Simulation summary

Formula; Space group; Case; Method; Remark; Result
clean Ru(0001) surface; -; inhibitor layer of butylsilane (bound by SiH3(nBu) → SiC4H10* + H2), in-plane cell area 1.57 nm²; RPBE//r2SCAN+rVV10; "r2SCAN+rVV10 missed its lab check on layers' densities and losses; some protons have moved"; "reaction energy per added molecule from 5.1 to 5.7 per nm² 1.33 eV; reaction energy per added molecule from 5.7 to 6.3 per nm² 1.28 eV"
MoRhP; No. 62; DFT-r2SCAN optimised structure, b_0 < a_0 < c_0; LAK; -; "ρ₀λ product along a (constant mean free path approximation) 34.0 ×10⁻¹⁶ Ω m²; ρ₀λ product along b (constant mean free path approximation) 18.7 ×10⁻¹⁶ Ω m²; resistivity–mean free path product for transport along c, constant-λ approximation 49.0 ×10⁻¹⁶ Ω m²; ρ·λ (constant-MFP model, with ρ taken as 3/Tr σ) 29.0 ×10⁻¹⁶ Ω m²"
polar o-HfO2 with 3.12% of the cations replaced by Mg and 1.56% of the O sites left vacant as compensation; -; in-plane lattice fixed to the polar phase's (111) plane at +2% biaxial strain, most stable orientation of this phase, one Hf31MgO63 special quasirandom structure; DFT-PBEsol; not checked against measurements; ΔE vs. polar Pca21 film 0.0 meV per formula unit
amorphous InGaZnO4; -; "O atom (bonded to 2 In and 1 Zn; 3.86 Å from the defect) at an O vacancy holding one H (charge -1; as H on metal; the missing O was bonded to 2 Ga and 1 Zn; nearest metals Zn at 1.6 Å, Ga at 1.8 Å, Ga at 1.9 Å, Zn at 3.2 Å and In at 3.3 Å)"; DFT (r2SCAN); "not checked against measurements; a learned potential made the glass; it may ionize in a larger cell; metals trap two of the electrons, and in HSE06 such forms are almost never as stable as charge +1; without the cell's charged background, about 0.2 eV higher per unit of positive charge; with the core hole its sign may differ"; "initial-state chemical shift of the O 1s binding energy from its mean in the defect-free film -0.22 eV; initial-state O 1s core-level binding energy shift relative to the same atom in the defect-free structure 0.00 eV"